Calculated properties

- MgAl2O4 spinel, Zr_{Al}: DD-RSH-CAM (remark: this method missed its lab check on levels) zero-phonon transition energy for hole capture by the q = 0 defect 7.12 eV, reorganisation energy λ for hole capture by a centre of charge 0 1.30 eV, mean phonon energy of the q → q + 1 hole-capture transition with q = 0 81 meV, lower bound on the Huang–Rhys factor S for hole capture in charge state 0 16.0, classical energy barrier for hole capture by multiphonon emission at charge 0 6.48 eV, photoluminescence peak energy for radiative recombination of a valence-band hole with the defect in charge state 0 5.82 eV
- MgZn3Se4 (P-43m), Pd on Zn's site, an ordered alloy: r2SCAN with HSE06 band edges zero-phonon transition energy for hole capture by the q = -1 defect 1.53 eV, reorganisation energy λ for hole capture by a centre of charge -1 0.23 eV, mean phonon energy of the q → q + 1 hole-capture transition with q = -1 26 meV, lower bound on the Huang–Rhys factor S for hole capture in charge state -1 8.9, classical energy barrier for hole capture by multiphonon emission at charge -1 1.87 eV, PL band width W(300 K) for hole capture by the -1 state 0.27 eV
- GaAl3P4 (P-43m), Pd on Ga's site, an ordered alloy: DD-RSH-CAM zero-phonon transition energy for electron capture by the q = 0 defect 1.35 eV, reorganisation energy λ for electron capture by a centre of charge 0 0.20 eV, mean phonon energy ħω for electron capture at q = 0 36 meV, lower bound on the Huang–Rhys factor S for electron capture in charge state 0 5.5, classical activation energy for non-radiative electron capture by a centre of charge 0 1.67 eV, luminescence peak if a centre of charge 0 captures an electron radiatively 1.15 eV
- Ge4SeS3 (P-1), Pd_{Ge}, ordered alloy, Wyckoff 2i, site coordination 2 S + 1 Se, d_avg = 2.48 Å: r2SCAN+rVV10 with HSE06 band edges (remark: a charge may not be stable) zero-phonon transition energy for hole capture by the q = -2 defect 0.82 eV, reorganisation energy λ for hole capture by a centre of charge -2 0.24 eV, classical energy barrier for hole capture by multiphonon emission at charge -2 0.34 eV
- CuAu-ordered GaAlAs2 (P-4m2), Ce_{Al}, alloy with ordered site occupancies: r2SCAN with HSE06 band edges (remark: not checked against measurements) zero-phonon transition energy for electron capture by the q = +1 defect 1.57 eV, reorganisation energy λ for electron capture by a centre of charge +1 0.20 eV, mean phonon energy ħω for electron capture at q = +1 18 meV, classical activation energy for non-radiative electron capture by a centre of charge +1 2.35 eV, PL FWHM (300 K, electron capture, initial charge +1) 0.24 eV
- MgZnO2 (Pmc21), Ta_{Zn}, alloy with ordered site occupancies: r2SCAN with HSE06 band edges (remark: a lower state may be missing; an unsure finite-size correction) zero-phonon transition energy for hole capture by the q = +1 defect 3.00 eV, reorganisation energy λ for hole capture by a centre of charge +1 0.66 eV, mean phonon energy of the q → q + 1 hole-capture transition with q = +1 53 meV, classical energy barrier for hole capture by multiphonon emission at charge +1 2.05 eV, PL band width W(300 K) for hole capture by the +1 state 0.50 eV
- HfZrO4 (P21), Pt_{Hf}, alloy with ordered site occupancies: r2SCAN with HSE06 band edges zero-phonon transition energy for electron capture by the q = 0 defect 2.87 eV, reorganisation energy λ for electron capture by a centre of charge 0 1.63 eV, mean phonon energy ħω for electron capture at q = 0 56 meV, lower bound on the Huang–Rhys factor S for electron capture in charge state 0 29.2, classical activation energy for non-radiative electron capture by a centre of charge 0 0.24 eV, PL FWHM (300 K, electron capture, initial charge 0) 0.80 eV
- Si2CN4 (Aea2), interstitial Ti: r2SCAN with HSE06 band edges (remark: a lower state may be missing) zero-phonon transition energy for electron capture by the q = +1 defect 3.09 eV, reorganisation energy λ for electron capture by a centre of charge +1 1.72 eV, mean phonon energy ħω for electron capture at q = +1 52 meV, lower bound on the Huang–Rhys factor S for electron capture in charge state +1 33.2, classical activation energy for non-radiative electron capture by a centre of charge +1 0.27 eV, PL FWHM (300 K, electron capture, initial charge +1) 0.81 eV